Compound, Case, Functional, Remark, Net Ru growth per cycle (200 °C) [atoms/nm²], Net Ru growth per cycle (300 °C) [atoms/nm²]
"thermal ALD of Ru on Ru(0001) from Ru(PhEt)(chd), then chd", "doses: 10 Pa for 2 s then 100 Pa for 10 s, with 5 s purges, PhEt: ethylbenzene, chd: 1,3-cyclohexadiene", a mean-field microkinetic model on optB88-vdW//rev-vdW-DF2 (worse than guessing on published processes), "this model missed its lab check; the model has no sink for the precursor's carbon, so any that stays limits growth; no growth of Ru, with solid C favoured; that may be false, as this functional puts deposition too far uphill; a gap in growth may be false, as a full layer can jam in the model", 0.00, 0.00